| formula | symmetry | case | functional | remark | E_f [eV atom⁻¹] |
|---|---|---|---|---|---|
| Pb5C4Ge | R3m | - | PW91 | doubtful: it includes the strain energy of another functional's geometry | 1.26 |
| half-Heusler TaFeSb | - | - | r²SCAN | - | -0.20 |
| YScSi2O7 | C2/m | C2 order with 67% unlike pairs | AM05 | doubtful: it includes the strain energy of another functional's geometry | -3.19 |
| AsSbCl₃I₃ | P3 | - | MACE-MPA-0+D3(BJ) (machine-learned potential) | - | -0.78 |
| Li₂BiPO₆ | R3 | - | GGA-PBEsol | - | -1.71 |
| IrCo₂NiAl₄ | Pmm2 | - | r²SCAN | doubtful: it includes the strain energy of another functional's geometry | -0.72 |
| CaAl2S4 | Fd-3m | - | vdW-DF-cx | - | -1.56 |
| MnZnPCl | - | ultrathin sheet | GGA-PBEsol | not the ground state; doubtful: it includes the strain energy of another functional's geometry | -0.23 |
| TiTaNbC₃ | P3̄m1 | P3̄m1 ordering, 33% unlike pairs | GGA-PBE | - | -0.75 |
| MgSnBi₂ | R3m | - | GGA-PBE | - | 0.01 |
| Sc₂F₃Cl₃ | P6̄m2 | - | GGA-PBEsol | doubtful | -2.47 |
| Hf₂ZrGeO₈ | C222 | - | GGA-PBE | - | -3.00 |